Calculated properties

- a bilayer of SnSSe (Se-Sn-S from the bottom) on SnSe2 in AbC AbC stacking, sites lettered from the bottom, anions in capitals, strained to a common lattice: rev-vdW-DF2 (remark: not checked against measurements; sensitive to the choice of valence shells) van der Waals gap (distance between facing atomic planes) 2.951 angstrom
- bilayer of BiTeBr (Te-Bi-Br from the bottom) in AbC BcA stacking, sites lettered from the bottom, anions in capitals: r²SCAN+rVV10 van der Waals gap (distance between facing atomic planes) 3.206 angstrom, interlayer shear phonon frequency with the layers treated as rigid 11.0 1/cm, interlayer breathing mode of rigid layers 21.8 1/cm